With r2SCAN, we obtain for Ta on the Mo site at the (112)[1-10] symmetric tilt grain boundary in C11b MoSi2 (substituting on the most open Mo site, one solute atom per 0.82 nm²) (remark: not checked against measurements) an energy of the segregated solute minus that of the solute on a substitutional site in bulk MoSi2 of -0.75 eV.

With RPBE, we obtain for Cu on the Mo site at the coincidence interface between tetragonal MoSi2(110) and Ti-terminated TiN(111) (one solute atom per 0.71 nm², matched at 4:9 surface cells, rotated by 0.1°, TiN strained by 0.9% and 0.6%) (remark: not checked against measurements; an idealized interface, with no sites tried inside the TiN) an energy change on moving the solute from a substitutional site in bulk MoSi2 to the most stable segregation site of -2.05 eV.

With r2SCAN, we obtain for Mo substituting for Si at the coincidence interface of tetragonal MoSi2(110) with Si-terminated 3C-SiC(111) (substituting on the most open Si site, one antisite atom per 0.71 nm², matched at 4:9 surface cells, rotated by 0.1°, SiC strained by -2% and -2.3%) (remark: not checked against measurements; an idealized interface, with no sites tried inside the SiC) an energy of the segregated solute minus that of the solute on a substitutional site in bulk MoSi2 of -2.78 eV.

With r2SCAN, we obtain for Si substituting for Mo at the coincidence interface of tetragonal MoSi2(110) with β-Si3N4(0001) (substituting for Mo 1.1 Å from the interface plane, one antisite atom per 0.53 nm², matched at 3:1 surface cells, rotated by 29.9°, Si3N4 strained by 3.1% and 2.8%) (remark: not checked against measurements; an idealized interface, with no sites tried inside the Si3N4; the two sides sheared, so it depends on the coverage) an energy of the segregated solute minus that of the solute on a substitutional site in bulk MoSi2 of -4.77 eV.